Q: What does GAM give for a neutral missing Ti atom (12-fold site) in Ti3B2 (space group P4/mbm, no. 127) (supercell of 30 atoms)?
A: The electronic density of states near the Fermi level (within about 0.4 eV) is 0.797 states/eV per atom.

Task: estimate the vdW-DF3-opt2 result for a neutral missing Bi atom in Bi3Se3O (space group P6_3/m, no. 176) (supercell of 28 atoms) (remark: doubtful).
Answer: electronic density of states near the Fermi level (within about 0.4 eV) 0.177 states/eV per atom

Q: What does vdW-DF-C09 give for Sc substituting for Hf (16-fold site) in HfCr3 (space group C2/m, no. 12) (substitution level 1/9)?
A: The electronic density of states near the Fermi level (within about 0.4 eV) is 0.839 states/eV per atom.

Q: What does DFT-r2SCAN give for a neutral N vacancy in CoCN2 (space group P63/mmc) (32-atom cell)?
A: The electronic density of states near the Fermi level (within about 0.4 eV) is 0.324 states/eV per atom, the spin polarisation in the vicinity of the Fermi level is 7.59 %, the cell spin magnetic moment is 19 μ_B and the maximum atom-resolved spin moment is 2.474 μ_B.

Task: estimate the DFT-PBEsol result for Ge substituting for Si in HfRu2Si2 (space group I4/mmm) (1 in 10).
Answer: electronic density of states near the Fermi level (within about 0.4 eV) 0.415 states/eV per atom

Q: What does DFT-HSE06 give for Al substituting for Mn in MnTe2 (space group Cmcm, no. 63) (substitution level 1/8)?
A: The electronic density of states near the Fermi level (within about 0.4 eV) is 0.269 states/eV per atom, the spin polarisation in the vicinity of the Fermi level is 8.89 %, the cell spin magnetic moment is 2.942 μ_B and the maximum atom-resolved spin moment is 4.152 μ_B.

Q: What does SCAN+rVV10 give for LaPdSi2 (space group Cmcm, no. 63)?
A: The electronic density of states near the Fermi level (within about 0.4 eV) is 0.369 states/eV per atom.

Task: estimate the rev-vdW-DF2 result for a neutral In vacancy (site 1 of 3) in In5AlAs6 (space group P-1) (36-atom cell).
Answer: electronic density of states near the Fermi level (within about 0.4 eV) 0.405 states/eV per atom

Task: estimate the DFT-PBEsol result for SrMg4Pd2 (space group P42/mnm).
Answer: electronic density of states near the Fermi level (within about 0.4 eV) 0.420 states/eV per atom

Task: estimate the DFT-r2SCAN result for a neutral O interstitial in Nb10Sn7 (space group P-31m) (34-atom cell).
Answer: electronic density of states near the Fermi level (within about 0.4 eV) 0.609 states/eV per atom

Q: What does HSE03 give for a neutral missing Ru atom in La5Ru2Au (space group Fmmm, no. 69) (supercell of 32 atoms)?
A: The electronic density of states near the Fermi level (within about 0.4 eV) is 0.876 states/eV per atom.

Q: What does DFT-PBEsol give for a neutral Cr antisite on the Al site (14-fold site) in LuCr4Al8 (space group I4/mmm, no. 139) (supercell of 26 atoms)?
A: The electronic density of states near the Fermi level (within about 0.4 eV) is 0.769 states/eV per atom.

Task: estimate the HISS result for LaZrGe (space group I4/mmm, no. 139).
Answer: electronic density of states near the Fermi level (within about 0.4 eV) 1.000 states/eV per atom

Task: estimate the DFT-r2SCAN result for a neutral Ru-on-Hf antisite in HfRuRhIn (space group F-43m) (32-atom cell) (remark: doubtful: the average over energy may be far from the value at the Fermi level itself, and can even change the other way).
Answer: electronic density of states near the Fermi level (within about 0.4 eV) 0.373 states/eV per atom

Q: What does vdW-DF-cx give for TaNi5 (space group F-43m, no. 216)?
A: The electronic density of states near the Fermi level (within about 0.4 eV) is 0.930 states/eV per atom.

Q: What does DFT-PBEsol give for Co substituting for Os in GdOs2Si2 (space group I4/mmm, no. 139) (substitution level 1/10)?
A: The electronic density of states near the Fermi level (within about 0.4 eV) is 0.579 states/eV per atom, the spin polarisation in the vicinity of the Fermi level is -8.11 %, the cell spin magnetic moment is 35.18 μ_B and the maximum atom-resolved spin moment is 7.005 μ_B.